Computed values

At the rev-vdW-DF2 level, substitutional Ta replacing one Ti atom at a depth of 2.2 Å beneath the TiN(100) surface shows a height of the tantalum atom over the uppermost atoms of the pristine surface of -2.17 Å, a Ta displacement from the ideal lattice site of 0.03 Å, a Ta–N nearest-neighbour distance of 2.15 Å, a Ta–Ti nearest-neighbour distance of 2.94 Å, a net Bader charge of Ta of 1.83 e and a maximal displacement magnitude among host atoms of 0.06 Å.